Calculated properties

Compound & Space group & System & Functional & Remark & Result \\
\hline
VTiTaB3 & Imm2 & - & PET-OMat-S (machine-learned potential) & - & lowest ω$_{opt}$(Γ) (< 0 if imaginary) 195.9 cm⁻¹ \\
zincblende gallium antimonide & - & -1.6% equibiaxial strain in (001) & PET-OMAD-S (machine-learned potential) & - & lowest ω$_{opt}$(Γ) (< 0 if imaginary) 218.1 cm⁻¹ \\
cubic As1 Ba1 K1 & F-43m, no. 216 & - & DFT (PBEsol) & - & lowest ω$_{opt}$(Γ) (< 0 if imaginary) 104.8 cm⁻¹; linear birefringence (e-ray index minus o-ray index) 0.000 \\
tetragonal Nb5 Zr2 & I4/mmm, no. 139 & - & SevenNet-0 (machine-learned potential) & - & lowest ω$_{opt}$(Γ) (< 0 if imaginary) 36.83 cm⁻¹ \\
orthorhombic ordered Hg$_{0.75}$Cd$_{0.25}$S$_{0.5}$Se$_{0.5}$ & Cmm2, no. 35 & - & PET-MAD-S 1.6 (machine-learned potential) & - & lowest ω$_{opt}$(Γ) (< 0 if imaginary) 17.89 cm⁻¹ \\
C3H12GaN & R3m & at 6 GPa & PET-MAD-S 1.6+D3(BJ) (machine-learned potential) & - & lowest ω$_{opt}$(Γ) (< 0 if imaginary) -235.0 cm⁻¹ \\
trigonal Au5 Bi2 Ga2 Pd1 & P3m1, no. 156 & - & PET-OMat-S (machine-learned potential) & doubtful: it relaxed to a cell whose proportions differ from the given one's by over 8% & lowest ω$_{opt}$(Γ) (< 0 if imaginary) 12.69 cm⁻¹ \\
monoclinic B5 N1 P1 Sb3 & Cm, no. 8 & - & SevenNet-l3i5 (machine-learned potential) & - & lowest ω$_{opt}$(Γ) (< 0 if imaginary) -509.8 cm⁻¹ \\